DFT results

Ag2AuIn (P4/mmm) | r2SCAN (remark: doubtful: the cell and its end members may not have kept one structure) | Ag3In–Au3In mixing energy (Pm-3m endmembers as reference): -49.11 meV/atom